First-principles data

Q: What does r²SCAN give for Mg2NbN3 [Cmcm, No. 63]?
A: The net moment is 0.0 μB per atom.

Task: estimate the r²SCAN result for Re2MnB2 [P4/mbm, No. 127].
Answer: net moment 0.0 μB per atom